Computed values

- Cu(acac) adsorbed on Al/Cu-terminated θ-CuAl2(101), acac: acetylacetonate: RPBE//rev-vdW-DF2 (remark: the same calculation in rev-vdW-DF2 missed its lab check; some starts fell apart, so it may be short-lived) E_f (vs. Cu(s), CH₄(g), H₂O(g), H₂(g)) 5.28 eV
- monoclinic hafnium oxide (space group #14), tin–tungsten defect pair (SnHf–WHf), charge -2, spin 1, about C1 symmetry, nucleus: Hf with 7 O at 2.06 to 2.26 Å, 3.39 Å from the atom with the most spin: DD-PBE0 on HSE06 geometries (remark: hardly checked against measurements for such a metal; the isotropic part lacks core polarization) isotropic hyperfine coupling constant of ¹⁷⁷Hf 6.99 MHz, ¹⁷⁷Hf dipolar HFC A_dip (A∥ = A_iso + 2A_dip) -0.22 MHz
- interstitially incorporated Ni in amorphous Nb₂O₅, charge state q = +2, electron chemical potential at midgap, average over the cells' most stable sites: HSE06 on r²SCAN geometries (remark: not checked against measurements; a learned potential made the glass) solution energy with a gas-phase Ni atom as reference -5.92 eV
- CsCl-type NiAl Σ3 (111)[11̄0] symmetric tilt boundary with interstitial F, solute coverage 1.76 atoms/nm²: r²SCAN + Landauer transport (remark: this method missed its lab check on pure metals' clean boundaries; may not be converged) impurity-induced excess boundary resistance (resistance × area) 0.363 fΩ m², area-specific resistance 1.06 fΩ m², ballistic Landauer conductance per unit area 0.5028 ×10¹⁵ S/m²
- amorphous In-Ga-Zn oxide (In:Ga:Zn = 3:2:1), O atom (neighbours Ga at 1.79 Å (which has 4 O), Zn at 1.99 Å (5 O), In at 2.17 Å (6 O); 3.92 Å from the defect) at an O vacancy (charge 0; the missing O was bonded to 2 In, 1 Ga and 1 Zn; nearest metals In at 1.7 Å, Ga at 1.8 Å, Zn at 2.2 Å, In at 2.4 Å and In at 3.4 Å): LAK on r²SCAN geometries (remark: such values missed their lab check; a learned potential made the glass; the sign means little, as η is near 1) ¹⁷O C_Q 3.94 MHz, electric-field-gradient (EFG) asymmetry η 0.97
- surface-hydroxylated α-Al₂O₃(0001) with bridge-bonded OH at an areal density of 15.3 nm⁻², loss peak (mostly the O-H stretch of weakly hydrogen-bonded OH bonded to two Al) in the infrared difference spectrum (after less before, reacting groups only, field normal to the surface, 20 cm-1 line width) of the step O-SiMe3* + Al2Me6 → O-Al2Me5* + SiMe4 (earlier: SiMe3(NMe2) binds at O-H and loses NMe2 as HNMe2), cell area 1.4 nm²: r²SCAN+rVV10 (remark: such values missed their lab check in r2SCAN+rVV10; the product may have lower forms) wave number (harmonic) 3889 cm^-1
- bare Al(111) surface, ordered monolayer of the phosphonic acid C12H27O3P (R-PO(OH)2 → RPO3* + H2, R = dodecyl), 4.84 molecules per square nanometre, with 1 in the computational cell: r²SCAN+rVV10 on rev-vdW-DF2 geometries (remark: this kind of calculation missed its lab check; such changes were mostly too negative; a thicker slab binds a little more weakly; the molecules pull a cation off the surface, and may etch it) work function change upon coating -1.88 eV
- bare In0.5Ga0.5As(110), surface As atom (bonded to 2 Ga and In, and to F of the adsorbate; 0.7 Å below the adsorbate-free surface's top heavy atom) beside reacted SF6 (split into F3S (with no bond to the surface), F (on In), F (on As) and F (on Ga)), coverage 0.69 per nm²: r²SCAN ΔSCF on r²SCAN+rVV10 geometries (remark: its lab check passed, but had no case like this; the alloy is an ordered stand-in; other products may be lower) arsenic 3d5/2 core-electron binding energy shift (ΔCEBE) from the same level in the substrate 1.36 eV, initial-state contribution to the As 3d5/2 core-level shift relative to the substrate peak 1.03 eV, ΔBE_final(As 3d5/2) vs. substrate peak 0.33 eV
- amorphous In-Ga-Zn-O (In:Ga:Zn = 2:1:3), In atom (bonded to 5 O; 2.96 Å from the defect) at an O vacancy holding one H (charge +1; as H on metal; the missing O was bonded to 1 In, 1 Ga and 1 Zn; nearest metals Zn at 1.9 Å, In at 2.2 Å, In at 3.0 Å, Zn at 3.1 Å and Zn at 3.1 Å): LAK on r²SCAN geometries (remark: such values missed their lab check, which had only other elements; a learned potential made the glass; includes a lasting rearrangement of the glass) ¹¹⁵In nuclear quadrupole coupling constant (C_Q) 238 MHz
- non-crystalline In-Ga oxide of metal composition In:Ga = 1:1, O atom (bonded to 3 Ga; 3.34 Å from the defect) at an O vacancy (charge 0; the missing O was bonded to 1 In and 2 Ga; nearest metals In at 1.3 Å, Ga at 1.6 Å, In at 3.5 Å, Ga at 3.5 Å and Ga at 3.5 Å): r2SCAN (remark: not checked against measurements; a learned potential made the glass; includes a lasting rearrangement of the glass; with the core hole its sign may differ) ΔEB(O 1s, initial state) with respect to the pristine-film O average 0.42 eV, O 1s binding energy shift without final-state effects, relative to the same atom in the absence of the defect 0.03 eV
- clean Rh(111) surface, band of the C-H stretch of CH3 bonded to two Rh (the lower in wavenumber of 2 such; one mode per cell) at the reacting site after the step OMe* → O* + CH3* (earlier: OMe is adsorbed alone), cell area 1.0 nm²: r²SCAN+rVV10 (remark: such values missed their lab check in r2SCAN+rVV10; the product may have lower forms) wave number (harmonic) 2482 cm^-1, anharmonic vibrational frequency in the Morse approximation 2347 cm^-1, harmonic frequency ω of the deuterated analog (D for H) 1809 cm^-1
- beta-Ga2O3 (space group C2/m), Fe on Ga's site next to interstitial H, in its lowest form at each charge: HSE06 (remark: the pair may not be bound; the supercell may bias an open shell's anisotropy; not checked against measurements) (+2/+1) charge transition level above the VBM at -1.5% hydrostatic volume change 0.347 eV, (+2/+1) charge transition level above the VBM at +1.5% hydrostatic volume change 0.281 eV, defect level E(+2/+1) − Ev, (001) biaxial strain of -2% 0.425 eV, defect level E(+2/+1) − Ev, (001) biaxial strain of +2% 0.138 eV, CTL (+2/+1) referenced to the valence band edge at -1% strain, uniaxial loading along [100] 0.299 eV, CTL (+2/+1) referenced to the valence band edge at +1% strain, uniaxial loading along [100] 0.326 eV
- non-crystalline In-Zn oxide of metal composition In:Zn = 1:2, Zn atom (bonded to 4 O; 3.68 Å from the defect) at an O vacancy holding two H (charge 0; as two H on metals; the missing O was bonded to 2 In and 1 Zn; nearest metals Zn at 1.8 Å, In at 1.9 Å, In at 2.4 Å, In at 3.1 Å and Zn at 3.6 Å): r2SCAN (remark: not checked against measurements; a learned potential made the glass; with the core hole its sign may differ) ΔEB(Zn 1s, initial state) with respect to the pristine-film Zn average 0.08 eV, Zn 1s binding energy shift without final-state effects, relative to the same atom in the absence of the defect 0.00 eV
- LiNbO3-type lithium tantalate, gold at the tantalum position (AuTa): r²SCAN with HSE06 band edges (remark: spin-orbit coupling matters here, and is left out; less sure for a partly filled d or f shell; a charge may not be stable; the host's gap is unsure) E(+1/0) - E_VBM 0.97 eV, E_CBM - E(+1/0) 4.47 eV, E(0/-1) - E_VBM 2.73 eV, E_CBM - E(0/-1) 2.71 eV, E(-1/-2) - E_VBM 2.87 eV, E_CBM - E(-1/-2) 2.57 eV
- non-crystalline In-Zn oxide of metal composition In:Zn = 5:1, In atom (bonded to 5 O; 3.97 Å from the defect) at an O vacancy holding two H (charge 0; as two H on metals; the missing O was bonded to 3 In; nearest metals In at 1.8 Å, In at 2.3 Å, In at 2.4 Å, In at 3.1 Å and In at 3.3 Å): HSE06 on r²SCAN geometries (remark: such values missed their lab check, which had only other elements; a learned potential made the glass) ¹¹⁵In nuclear quadrupole coupling constant (C_Q) -171 MHz
- Si2Cl6* dissociation into SiCl2SiCl3* and Cl* on the Si-terminated (112) surface of tetragonal MoSi2 with 4.8 preadsorbed Br atoms per nm², 1.24 nm² cell: RPBE//rev-vdW-DF2 (remark: the surface itself rearranges; the layer rearranges into a higher form than its reference, and a lower one may exist; the saddle is mainly another motion than the bond's breaking) Ea,app (from the gas-phase reactant) 3.54 eV
- cubic indium oxide, gallium–gallium defect pair (GaIn–GaIn), charge +1, spin 1/2, on the In site with 6 O at a mean 2.18 Å and the In site with 6 O at a mean 2.19 Å, about C1 symmetry, nucleus: O with 4 In at 2.13 to 2.27 Å, 2.65 Å from the atom with the most spin: r²SCAN on HSE06 geometries ¹⁷O quadrupolar coupling constant CQ -1.35 MHz, Voronoi spin population of the atom 0.110 electrons
- the gas-phase abstraction Ru(MeCp)2 + NH2 → Ru(cyclo[C(CH2)CHCHCHCH])(MeCp) + NH3: PW6B95-D3(BJ)//ωB97X-D3(BJ) (remark: the same calculation in ωB97M-V missed its lab check on activation energies) H(TS) − H(separated reactants) at 298 K on the doublet (S = 1/2) surface 17.3 kJ/mol
- non-crystalline In-Zn oxide of metal composition In:Zn = 1:3, O atom (bonded to 1 In and 3 Zn; 3.24 Å from the defect) at an O vacancy with one H 3.4 Å away (charge -1; as H on metal; the missing O was bonded to 4 Zn; the metals nearest to the vacant site are In at 1.8 Å, Zn at 1.9 Å, Zn at 1.9 Å, Zn at 2.7 Å and Zn at 3.1 Å): HSE06 on r²SCAN geometries (remark: such values missed their lab check; a learned potential made the glass; it may ionize in a larger cell; metals trap two of the electrons, and in HSE06 such forms are almost never as stable as charge +1) ¹⁷O C_Q 3.22 MHz
- amorphous InGaZnO₄ with a surface OH density of 6.9 nm⁻², O atom (in C6H15O3Ti; bonded to H and Ti; accepting an H bond from O) of the adsorbed product of the step O-Ti(OiPr)3* + H2O → O-Ti(OH)(OiPr)2* + iPrOH (earlier: Ti(OiPr)4 binds at O-H and loses OiPr as iPrOH), adsorbed at a surface density of 0.86 × 10¹⁴ per cm²: PBEsol ΔSCF on r²SCAN+rVV10 geometries (remark: not checked against measurements; one small patch, and a learned potential made the glass; the surface is metastable, as it has a lower form; the product may have lower forms) O 1s CLS relative to O coordinated to 2 H in an isolated H₂O molecule -4.05 eV
- Al₂O₃ on GaAs(001) with As termination, As atom (bonded to 1 As at 2.48 Å, 2 Ga at 2.49 to 2.57 Å and 1 Al at 2.72 Å; 2.5 Å from the defect's centre; 0.9 Å into the GaAs from the interface) at an As dangling bond (backed by two Ga and one Al) (charge +1; 1.0 Å into the GaAs from the interface) in a stack: HSE06 (remark: one small model of the interface) As IAO charge (ground state) -0.06 e
- amorphous Si2N2O with 1.7 NH2, 3.4 OH and 3.4 NH per nm², etch step (*NH)(*O)SiF2 + HCl(g) → (*O)SiClF2···*NH2 (HCl adding across the Si-N back bond; once the site has reacted with 1 HF), at the Si that starts bonded to F at 1.58, F at 1.60, O at 1.62 and N at 1.68 Å, 1.18 nm² cell: transition-state theory on r²SCAN+rVV10 (remark: this method missed its lab check on barriers; a higher saddle may lie on the way; a proton is already shared or passed in the adsorbed state; its edge-sharing tetrahedra may be unusually reactive; one patch of a glass that a learned potential made; one site of one small amorphous model; other bonds change too; the saddle covers only a later part of the step; the surface is metastable, as it has a lower form) base-10 logarithm of the first-order rate constant in s⁻¹ for reaction of the adsorbed reactant at 25 °C -1.7, base-10 logarithm of the first-order rate constant in s⁻¹ for reaction of the adsorbed reactant at 250 °C 4.4, base-10 logarithm of the first-order rate constant in s⁻¹ for reaction of the adsorbed reactant at 600 °C 7.7
- Al/Ru-terminated RuAl(110) with one Ru atom in the outermost plane replaced by Rh: r²SCAN+rVV10 on rescaled rev-vdW-DF2 geometries (remark: the same calculation in rev-vdW-DF2 missed its lab check on pure metals; the slab may have a lower magnetic state) energy to replace one ruthenium atom with rhodium using the elemental solids as reservoirs -1.16 eV, segregation energy relative to the equivalent site 4.2 Å below the surface (negative if this site is favored) -0.10 eV
- Ta (space group Im-3m), Cr on Ta's site at the coherent twin boundary on (112), after sliding sideways from the ideal structure: r2SCAN (remark: not checked against measurements; the reference site may not be converged) segregation energy at the site closest to the fault plane (negative = bound) 0.010 eV
- amorphous In-Ga-Zn-O (In:Ga:Zn = 3:1:1), O atom (bonded to 2 In and 1 Zn; 3.30 Å from the defect) at interstitial H (charge +1; as a hydroxyl; nearest metals In at 2.6 Å, Ga at 2.7 Å, In at 2.7 Å, In at 2.8 Å and In at 2.8 Å): r2SCAN (remark: not checked against measurements; a learned potential made the glass; without the cell's charged background, about 0.2 eV higher per unit of positive charge; with the core hole its sign may differ) ΔEB(O 1s, initial state) with respect to the pristine-film O average 0.12 eV, O 1s binding energy shift without final-state effects, relative to the same atom in the absence of the defect 0.07 eV
- amorphous Si₃N₄ substrate covered with NH₂ at 4.3 per nm² and NH at 4.3 per nm², etch step (*N)2SiF2 + HCl(g) → (*N)SiClF2 + *NH (HCl breaking the Si-N back bond; once the site has reacted with 1 HF), fourfold-coordinated Si, initially 1.59/1.60 Å from its F neighbors and 1.71/1.73 Å from its N neighbors, 1.71 Å bond dissociates, 1.16 nm² simulation cell: r²SCAN+rVV10 (remark: its edge-sharing tetrahedra may be unusually reactive; one patch of a glass that a learned potential made; one site of one small amorphous model; the surface is metastable, as it has a lower form) outward supercell dipole with surface-bound products minus that of the starting surface 0.03 e Å
- cleavage of the Sc-O bond in Sc(OH)₂(H₂O)-OSi(OH)₃ (a model cluster for Sc silicate) by aqueous HCl, via initial addition of the incoming ligand to the metal, 1 M etchant as a preformed complex, 3 added explicit waters: ωB97M-V/SMD//B3LYP-D4 (remark: this method missed its lab check; the metal has fewer neighbors than in many solids, so may react far more easily than its film; the metal may hold too few waters; ωB97M-V's barriers on metals are below measured ones; forms with a further bridge, which can be much lower, were left out) gas-phase electronic energy term in the Gibbs free energy barrier ΔG‡ at 25 °C 37.6 kJ/mol, ΔΔG‡_solv (continuum model, 25 °C) 20.4 kJ/mol, contribution of the zero-point energy change to the free energy of activation at 25 °C -2.2 kJ/mol, thermal enthalpy component of the free energy barrier at 25 °C -3.6 kJ/mol, activation entropy term −TΔS‡ at 25 °C 7.5 kJ/mol
- ordered Ga₀.₇₅Al₀.₂₅P (space group #215), cobalt at the gallium position (CoGa), alloy with ordered site occupancies: DD-RSH-CAM (remark: this method missed its lab check) upper limit of the stable charge-state range 0.00 e, lower end of the stable charge-state range -1 e
- NbC (space group Fm-3m), in tension along [110], other stresses relaxed: r2SCAN stiffness of the softest long-wavelength acoustic mode at a tensile strain of 7.5% 149.4 GPa
- regular C-C bond site near the 4H-SiC/SiO₂ interface (polar (0001)/(000-1) faces, model 4), 4H-SiC(0001) Si-face/SiO₂, interface no. 1, 1.1 Å on the semiconductor side: HISS (remark: one site in one model; shallow levels aren't counted) charge state stable throughout the bandgap of 4H-SiC 0.00 e
- OH adsorbed on bare Cu(110), coverage 0.93 per nm², intact: RPBE min. d(O–Cu), adsorbate O to surface Cu 1.98 Å
- CH3CH2CH2CH3 adsorbed on Al-terminated Ni2Al3(10-11): optB88-vdW//rev-vdW-DF2 (remark: the same calculation in rev-vdW-DF2 missed its lab check on binding energies) harmonic Gibbs free energy of adsorption at 10 Pa and 200 °C 0.61 eV, harmonic Gibbs free energy of adsorption at 10 Pa and 300 °C 0.83 eV, harmonic Gibbs free energy of adsorption at 10 Pa and 400 °C 1.04 eV